| crystal | system | theory | remark | result |
|---|---|---|---|---|
| Ru$_{72}$Si$_{18}$O$_{10}$ with an amorphous structure | structure obtained by quenching the liquid | DFT (PBEsol) | its elements have begun to separate, so it may depend on the cell's size; a learned potential made the glass | closest O···O contact 2.31 Å; smallest distance between oxygen and silicon atoms 1.57 Å; smallest distance between oxygen and ruthenium atoms 1.96 Å; closest Si···Si contact 2.50 Å; smallest distance between silicon and ruthenium atoms 2.26 Å; closest Ru···Ru contact 2.37 Å |
| Ti$_{54}$Al$_{36}$O$_{10}$ with an amorphous structure | structure obtained by quenching the liquid | DFT (PBEsol) | a learned potential made the glass | closest O···O contact 2.40 Å; smallest distance between oxygen and aluminum atoms 1.99 Å; smallest distance between oxygen and titanium atoms 1.90 Å; closest Al···Al contact 2.46 Å; smallest distance between aluminum and titanium atoms 2.50 Å; closest Ti···Ti contact 2.29 Å |